Simulation summary

BiHfO6Sb (P-31c, no. 163), (10-12) slab, top layer 2 O, then O by r²SCAN -> theoretical surface band gap 2.72 eV
O4PdSe (C2/c, no. 15), (11-1) slab, top layer SeO2, then O by r²SCAN -> theoretical surface band gap 1.68 eV
orthorhombic FeHoO3, (001) slab, top layer 2 O, then O by r²SCAN+U (remark: 4f levels left out) -> theoretical surface band gap 2.69 eV
Bi2BrErO4 (P4/mmm, no. 123), (102) slab, top layer O, then O and Bi by r²SCAN (remark: 4f levels left out) -> theoretical surface band gap 1.86 eV
BaMgO7Te2 (Ama2, no. 40), (010) slab, top layer Ba, then 2 O by r²SCAN -> theoretical surface band gap 2.75 eV
IrO12Y6 (R-3, no. 148), (11-20) slab, top layer Y, then O by r²SCAN -> theoretical surface band gap 0.82 eV
Ba5Bi3 (P6_3/mcm, no. 193), (10-11) slab, top layer a half-occupied layer of Ba, then Bi, Ba, BaBi, Ba, Bi, 2 Ba and Bi by r²SCAN+rVV10 -> theoretical surface band gap 0.00 eV
InMnO3 (P6_3/mmc, no. 194), (10-10) slab, top layer MnO2, then In2O2 by r²SCAN+U -> theoretical surface band gap 0.55 eV
AsHgS3Tl (Cmce, no. 64), (110) slab, top layer Tl, then S and 2 S by r²SCAN+rVV10 -> theoretical surface band gap 1.52 eV
As3GaIn2 (I-4m2, no. 119), (001) slab, top layer a half-occupied layer of Ga, then As by r²SCAN+rVV10 -> theoretical surface band gap 0.25 eV
HfNbO4 (I4_1md, no. 109), (110) slab, top layer 2 O, then HfNb by r²SCAN -> theoretical surface band gap 0.30 eV
BiCaCuSe3 (P2_1/m, no. 11), (100) slab, top layer Cu, then Se by r²SCAN+rVV10 -> theoretical surface band gap 1.02 eV
rhombohedral F3Ga, (10-14) slab, top layer F, then GaF by r²SCAN -> theoretical surface band gap 4.54 eV
Nd(NH2SO3)3·2H2O (P-1, no. 2), (010) slab, top layer 3 H, then NH2O, O, N, O, H, HSO, O, S, O and NHSO by r²SCAN+rVV10 (remark: 4f levels left out) -> theoretical surface band gap 5.85 eV
Ag3PS4 (Pmn2_1, no. 31), (100) slab, top layer AgS, then AgPS2 by r²SCAN -> theoretical surface band gap 1.52 eV
ZnSe2O5 (Pbcn), (010) surface, ending in ZnO3 over 2 Se by r²SCAN -> theoretical surface band gap 3.34 eV
CuIn3P2S2 (P-4m2, no. 115), (114) slab, top layer CuIn3P2S2, then CuIn3P2S2 by r²SCAN -> theoretical surface band gap 0.29 eV
BeHgS2 (Pna2_1, no. 33), (100) slab, top layer S, then Hg by r²SCAN -> theoretical surface band gap 1.97 eV
F4ORe (C2/c, no. 15), (001) slab, top layer O, then F and ReF2 by r²SCAN+rVV10 -> theoretical surface band gap 1.57 eV
Ca2MgWO6 (P21/c), (010) surface, ending in O over O by r²SCAN -> theoretical surface band gap 3.13 eV
BiNiO3 (P-1), (-112) surface, ending in 2 O over 2 O and O by r²SCAN+U -> theoretical surface band gap 0.63 eV
Hf2N2S (P-3m1, no. 164), (10-10) slab, top layer a half-occupied layer of S, then HfN by r²SCAN -> theoretical surface band gap 1.20 eV
As2CuO6 (C2/c, no. 15), (100) slab, top layer a half-occupied layer of Cu, then O by r²SCAN -> theoretical surface band gap 0.42 eV
Ca2MgO7Si2 (P2_1/c, no. 14), (10-1) slab, top layer a half-occupied layer of O, then Ca, a half-occupied layer of O and Mg by r²SCAN -> theoretical surface band gap 4.48 eV